DFT results

DFT (LDA) gives In4ScYN6 (space group C2/m) (remark: doubtful: it includes the strain energy of another functional's geometry) an energy of mixing from ScIn2N3 and YIn2N3 in the Immm structure of 2.907 meV/atom.